Crystal; Symmetry; Method; DOS within ~0.2 eV of E_F [states/eV per atom]
Ti2PtSe6; C2/m; r²SCAN-L; 0.119
Sc5NiAg4; P4/mmm; MS1; 0.709